Simulation summary

zinc-blende InSb; the study of doping limits (r2SCAN+rVV10, against HSE06's band edges); n-type doping limit below the CBM -0.76 eV; p-type doping limit above the VBM -0.76 eV; lower of the two doping limits, each measured into the gap from its band edge -0.76 eV